Calculated properties

crystal; space group; theory; static relative permittivity
rhombohedral BaLi2Na2P2; R-3m; r2SCAN+D3(BJ)-ATM; 15